Calculated properties

At the GFN1-xTB (tight binding) level, HfSi4Ge2C7 [Cm] (remark: doubtful: it includes the strain energy of another functional's geometry) shows an excess enthalpy over a mechanical mixture of Imm2 HfSi6C7 and Imm2 HfGe6C7 of -120.5 meV atom⁻¹. At the GFN1-xTB (tight binding) level, HfSiGe5C7 [Cm] (remark: doubtful: it includes the strain energy of another functional's geometry) shows an excess enthalpy over a mechanical mixture of Imm2 HfSi6C7 and Imm2 HfGe6C7 of -61.46 meV atom⁻¹.